DFT results

Q: What does r2SCAN give for hexagonal CoRhAl₆ (P6̄m2, no. 187)?
A: The incompressibility is 144 GPa.

Q: What does r2SCAN give for Ni2RuAl3 (P4/mmm)?
A: The incompressibility is 189 GPa.

Q: What does PBEsol give for K2LiVO4 (P212121)?
A: The incompressibility is 34 GPa.

Task: estimate the r2SCAN result for Na2Sb5O12 (R3).
Answer: incompressibility 88 GPa